AgInSe$_2$ [No. 166] was studied in LDA, where its bulk modulus K equals 81 GPa. Measurements on AgInSe2 (chalcopyrite, I-42d) find a bulk modulus of 42 GPa. Within EAM (force field), Ag5Al4 [I4/mmm] is found to have a bulk modulus K of 107 GPa. Within r2SCAN, Hf$_3$Si$_5$Ge [No. 5] is found to have a bulk modulus K of 141 GPa. Mg$_3$Zn$_3$Se$_5$Te [No. 156] was studied in r2SCAN, where its bulk modulus K equals 54 GPa.